First-principles data

Ta2VRu5(100) surface (Pbam, orthorhombic), 13.3 Å slab
functional: r2SCAN+SOC
remark: doubtful: it includes the strain energy of another functional's geometry
surface energy: 3.1 J/m2

ScIrO4 (P21/c), (010) surface, 7.6 Å film
functional: HISS+SOC
remark: doubtful: it includes the strain energy of another functional's geometry
surface energy: 1.8 J/m2

BaZn2Sb2(100) surface (P4/nmm, tetragonal), 5.0 Å slab
functional: r2SCAN
surface energy: 0.4 J/m2

stishovite (silica) (P4_2/mnm, tetragonal), (110) face, 8.9 Å slab
functional: non-SCC DFTB (tight binding)
surface energy: 0.7 J/m2
expt.: SiO2 (phase not stated): mean surface energy = 0.3 J/m²

W2Mo2Co(010) surface (Cm, monoclinic), 4.7 Å slab
functional: r2SCAN
surface energy: 3.3 J/m2

KTaN2(110) surface (I-42d, tetragonal), 8.2 Å slab
functional: sX-LDA
remark: doubtful: it includes the strain energy of another functional's geometry
surface energy: 1.9 J/m2

Sc4C2SbTe (P-6m2), (11-20) surface, 6.9 Å film
functional: r2SCAN+SOC
remark: doubtful: it includes the strain energy of another functional's geometry
surface energy: 1.1 J/m2

ScCuGe(10-10) surface (P-62m, hexagonal), 22.3 Å slab
functional: r2SCAN
surface energy: 1.8 J/m2

IrB (iridium monoboride) (P-6m2, hexagonal), (11-20) face, 10.6 Å slab
functional: PBEsol
surface energy: 2.5 J/m2

Rb4Hg2O(110) surface (C2/m, monoclinic), 12.4 Å slab
functional: PBEsol
surface energy: 0.2 J/m2

SrSnS3(11-20) surface (R-3, rhombohedral), 13.6 Å slab
functional: HSE06
surface energy: 0.3 J/m2

NbPtGe (P-6m2), (11-20) surface, 6.5 Å film
functional: LDA
remark: doubtful: it includes the strain energy of another functional's geometry
surface energy: 1.9 J/m2

LaSeF (lanthanum fluoride selenide) (P6_3/mmc, hexagonal), (11-20) face, 8.4 Å slab
functional: PET-OMAD-S (machine-learned potential)
surface energy: 0.4 J/m2

Zr4RuAlC2(11-20) surface (P-6m2, hexagonal), 6.5 Å slab
functional: PBEsol
surface energy: 2.1 J/m2

Li2EuGeS4(100) surface (I-42m, tetragonal), 16.2 Å slab
functional: PET-OMat-S (machine-learned potential)
surface energy: 0.4 J/m2

Pt3Pd2Zn4 (P-3m1), (11-20) surface, 8.5 Å film
functional: PET-MAD-S 1.6 (machine-learned potential)
surface energy: 1.4 J/m2